Computed values

According to r2SCAN+rVV10, Hg₂SnSe₂ in R3̄m, rhombohedral has a ΔH_f of -0.26 eV/atom. At the r2SCANh level, CrNb₉O₇ in P4/mmm, tetragonal shows a ΔH_f of -1.80 eV/atom. At the r²SCAN level, Sr₂NiO₄ in Fd3̄m, cubic shows a ΔH_f of -1.79 eV/atom. According to r²SCAN, WC-type CrC in P-6m2 has a ΔH_f of 0.09 eV/atom.